Calculated properties

compound  symmetry  system  theory  result
YbAg2Se2  P-3m1  -  r2SCAN  Se 4p-band center vs. EF (occupied states) -4.42 eV
Ce4MoO10  R-3m  -  r2SCAN+U  Mo atomic magnetic moment μ(Mo) 1.24 Bohr magnetons
monoclinic YCoSi2  P21/m  -  r2SCAN  average Y Bader charge 1.66 e; average Co Bader charge -0.84 e; average Si Bader charge -0.41 e
cubic Sr6AmO8  Fm-3m  -  r2SCAN  electric field gradient Vzz at Sr 5.57 ×10²¹ V/m²; ηQ(Sr) 0.93; magnitude of e²qQ/h at the Sr site 41.1 MHz; highest pure quadrupole resonance frequency of strontium 6.34 MHz
C16H13BF2O3  P-1  -  r2SCAN+rVV10  average C Bader charge 0.13 e; average H Bader charge 0.07 e; average B Bader charge 2.48 e; average O Bader charge -1.28 e; average F Bader charge -0.86 e
orthorhombic Mg5HfIr6  Cmmm  -  r2SCAN  λ_dip (reflectance) 710 nm; reflectivity at the bottom of the spectral dip 48 %
rhombohedral Mg2Ni3Cu  R-3m  -  r2SCAN  Ni 3d partial density of states at the Fermi level per eV per Ni atom 0.97; Cu 3d partial density of states at the Fermi level per eV per Cu atom 0.18
monoclinic C6H8Cl2CuN2  C2/m  -  r2SCAN+rVV10 shifted to the HSE06 gap  long-wavelength refractive index 1.81; optical permittivity ε_opt 3.27; refractive index at 589 nm 1.85; double refraction at long wavelengths 0.156; Δn(589 nm) 0.175; V-number 22
BaCo2AsP  I4mm  -  r2SCAN  Co atomic magnetic moment μ(Co) 0.59 Bohr magnetons
LiSr3NbO6  R-3c  -  r2SCAN  electric field gradient Vzz at O -1.10 ×10²¹ V/m²; ηQ(O) 0.27; magnitude of e²qQ/h at the O site 0.679 MHz; highest pure quadrupole resonance frequency of oxygen 0.201 MHz
tetragonal BaAgAsS4  I-4  -  HSE06  calculated E_gap 2.60 eV
triclinic Bi3NbO7  P-1  -  r2SCAN  electron DOS mass mde 2.7 m0; effective conduction band density of states (300 K) 1.1e+20 per cm³; energy difference between the first and second conduction bands 0.23 eV; mh* 1.1 m0; valence band DOS mass 1.4 m0; effective valence band density of states (300 K) 4e+19 per cm³
cubic Mg6Ir7Al16  Fm-3m  -  r2SCAN  Ir 5d partial density of states at the Fermi level per eV per Ir atom 0.43; Al 3p partial density of states at the Fermi level per eV per Al atom 0.38
orthorhombic Ba2PaO3N  Immm  -  r2SCAN  volume 19.0 Å3/atom
rhombohedral Ba3Cr(BO3)3  R-3  -  r2SCAN+U  E_form -2.97 eV atom⁻¹
rhombohedral Sc2Ir3Sn2  R3m  -  r2SCAN  elastic constant C11 278 GPa; elastic constant C12 121 GPa; elastic constant C13 106 GPa; elastic constant C33 261 GPa; elastic constant C44 76.7 GPa; elastic constant C14 -0.2 GPa
RbLiMg(BH4)4  Aea2  -  r2SCAN  n(Rb 4p) per atom summed over filled states 6.0; VBM-referenced center of mass of the occupied Rb 4p partial DOS -8.17 eV; n(B 2p) per atom summed over filled states 2.9; VBM-referenced center of mass of the occupied B 2p partial DOS -0.97 eV; n(H 1s) per atom summed over filled states 1.0; VBM-referenced center of mass of the occupied H 1s partial DOS -2.18 eV
monoclinic K2PaF7  C2/c  -  r2SCAN  bulk modulus K 39 GPa
C24H38Cu4I6N4O4  P-1  -  r2SCAN+rVV10 shifted to the HSE06 gap  long-wavelength refractive index 1.84; optical permittivity ε_opt 3.39; refractive index at 589 nm 1.90; double refraction at long wavelengths 0.125; Δn(589 nm) 0.158; threshold energy for direct absorption of 1 per micrometer 2.95 eV
orthorhombic Rb6Pd3Br4Cl8  Amm2  -  r2SCAN+rVV10  dNN(Pd–Cl) 2.32 Å; dNN(Pd–Br) 2.44 Å; dNN(Rb–Cl) 3.31 Å
BaVO3  P1  -  r2SCAN+U  elastic constant C44 55.0 GPa; elastic constant C55 53.2 GPa; elastic constant C66 78.6 GPa; elastic constant C14 -2.6 GPa; elastic constant C15 -2.7 GPa; elastic constant C16 2.0 GPa
MgAlB4  Pbam  -  r2SCAN  B–B nearest-neighbor distance 1.69 Å; dNN(Al–B) 2.20 Å; dNN(Mg–B) 2.53 Å
triclinic Li5Ni3Co2O10  P-1  -  r2SCAN+U  energy separation to the next valence band of the same spin 0.00 eV
ScZnGe2  I4/mmm  -  r2SCAN  density of electronic states at εF 0.29 per eV per atom
tetragonal CsSn4O8  I4/m  -  r2SCAN  400–700 nm absorption cross section per volume of a sphere in water in the small-particle limit 1.3 μm²/μm³; 700–1350 nm absorption cross section per volume of a sphere in water in the small-particle limit 26 μm²/μm³
tetragonal Hf3Ag4  I4/mmm  -  r2SCAN  fractional change in magnetic moment per fractional change in volume 0.52; K 129 GPa
orthorhombic ZnBeS2  Pmc21  -  r2SCAN  volume 16.9 Å3/atom
tetragonal Ca2Pt4GeAs3  P-4m2  -  r2SCAN  density of electronic states at εF 0.58 per eV per atom
orthorhombic YNiSi  Pnma  -  r2SCAN  spectral reflectance R(λ) at 450 nm 40 %; spectral reflectance R(λ) at 550 nm 45 %; spectral reflectance R(λ) at 633 nm 47 %; spectral reflectance R(λ) at 650 nm 47 %
monoclinic Pa2Np2S7  Cm  Np-237 Moessbauer spectrometry  r2SCAN  average isomer shift relative to NpAl2 23 mm/s
monoclinic CoRuO4  P21/c  -  r2SCAN+U  elastic constant C11 342 GPa; elastic constant C12 173 GPa; elastic constant C13 146 GPa; elastic constant C22 253 GPa; elastic constant C23 166 GPa; elastic constant C33 379 GPa
orthorhombic Sr2MgSb2  Cmc21  -  r2SCAN+rVV10  bulk modulus K 35 GPa